{"compound": "m-hafnium(IV) oxide", "system": "pair made of a tungsten-on-hafnium substitution and a magnesium-on-hafnium substitution, charge -1, spin 1/2, about C1 symmetry, nucleus: O with 3 Hf at 2.15 to 2.26 Å and 1 W at 2.17 Å, 2.17 Å from the atom with the most spin", "method": "PBEsol on HSE06 geometries", "isotropic ¹⁷O hyperfine coupling a [MHz]": -1.21, "axial ¹⁷O hyperfine coupling b (A∥ = a + 2b) [MHz]": -4.55, "quadrupole coupling eQVzz/h of ¹⁷O [MHz]": -1.94, "net spin on the atom (in its Voronoi cell) [electrons]": 0.041}